DFT results

Q: What does GGA-PBE give for Be1 K4 P2 (R-3m, no. 166)?
A: The lowest zone-center optical phonon frequency (negative if imaginary) is 53.99 cm⁻¹.

Q: What does r²SCAN give for Si4 Ta1 W1 (Cmmm, no. 65) (uniaxial [001] strain of -1.5%)?
A: The lowest zone-center optical phonon frequency (negative if imaginary) is 150.1 cm⁻¹.

Task: estimate the GGA-PBE result for ScNbO4 (Cmmm).
Answer: lowest zone-center optical phonon frequency (negative if imaginary) -150.2 cm⁻¹

Q: What does GGA-PBE give for titania (Fd-3m, no. 227) (ε = -2.4% along [001], all other strain components zero)?
A: The lowest zone-center optical phonon frequency (negative if imaginary) is -85.42 cm⁻¹, the one-third of the trace of the high-frequency dielectric tensor is 3.204, the n<sub>∞</sub> (orientational average) is 1.790 and the optical anisotropy Δn (n<sub>e</sub> − n<sub>o</sub>) is -0.023.
Measurements on unstrained TiO2 (phase not stated) find a refractive index of 2.7 (at 632 nm, 298 K). Measurements on unstrained TiO2 (rutile, P42/mnm) find an electronic permittivity of 7.37 (weighted mean over directions) and a size of the birefringence of 0.287 (at 589 nm).